Calculated properties

DFT (LDA) predicts that scandium zinc indium oxide (ScZnInO₄) (Imma) has a computed minimum direct band gap of 2.448 eV. DFT-r2SCAN gives Sc3CoPt2 (P4/mmm) a formation enthalpy of -1.02 eV per atom.